* 4H-silicon carbide, Ca-on-C substitution (CaC), 4H, Ca on the C(h) site, relaxed off-center, q = +3, 1 unpaired electron: PBEsol (remark: rough, as its electronic state depends on the k-points) distance from Ca to Si (the 3rd nearest Si among the neighbors of Ca and of its starting site) 2.65 Å, stretching force constant between Ca and Si (the 3rd nearest Si among the neighbors of Ca and of its starting site) 6.9 eV/Å², distance from Ca to Si (the 4th nearest Si among the neighbors of Ca and of its starting site) 2.77 Å, stretching force constant between Ca and Si (the 4th nearest Si among the neighbors of Ca and of its starting site) 5.3 eV/Å²